Simulation summary

With B2GP-PLYP-D3(BJ)//ωB97X-D3(BJ), we obtain for the gas-phase dissociative ionization e⁻ + Ir(NMe2) → Ir⁺ + NMe2 + 2 e⁻ (remark: not checked against measurements; a ground state's spin is unsure) a thermodynamic threshold energy at 0 K of 11.75 eV.